La2Ir2O7 (Fd-3m), S substituting for O (next to 4 La), 1 in 28; SevenNet-l3i5 (machine-learned potential); substitution energy: 6.4 eV